DFT results

1. NaLi3H8N4 (C2), at 4.5 GPa: r2SCAN meta-GGA hole effective mass mh* harmonically averaged over directions 3.382 mₑ
2. CsGeBrCl2 (P4/mmm): DFT (PBEsol) hole effective mass mh* harmonically averaged over directions 0.048 mₑ, shear modulus (VRH average) 15.79 GPa, Young's modulus E in the Hill approximation 40.16 GPa, c11 64.15 GPa, c12 16.10 GPa
3. Mo4S5Se3 (P3m1), -1.2% biaxial strain in the (0001) plane: PBE+D3(BJ) hole effective mass mh* harmonically averaged over directions 1.076 mₑ, strain energy 4.574 meV atom⁻¹, avg. in-plane stress (+ = tension) -3.235 GPa
4. Rb2CuAsCl6 (P-3m1): DFT (PBEsol) (remark: doubtful) hole effective mass mh* harmonically averaged over directions 4.245 mₑ
5. Ga2AlB3N6 (R3): r2SCAN+rVV10 hole effective mass mh* harmonically averaged over directions 1.139 mₑ
6. 4H-ZnS, +0.75% biaxial strain in the (0001) plane: DFT-LDA hole effective mass mh* harmonically averaged over directions 0.373 mₑ, strain energy 1.133 meV atom⁻¹, avg. in-plane stress (+ = tension) 1.265 GPa [observed: unstrained ZnS (wurtzite, P63mc): hole mass = 0.6 m_e]
7. GeF2 (P212121): DFT (PBEsol) (remark: doubtful) hole effective mass mh* harmonically averaged over directions 1.676 mₑ
8. InGa3Se3S (P3m1), +1% biaxial strain in the (0001) plane: r2SCAN+D3(BJ) hole effective mass mh* harmonically averaged over directions 0.307 mₑ, strain energy 1.690 meV atom⁻¹, avg. in-plane stress (+ = tension) 1.125 GPa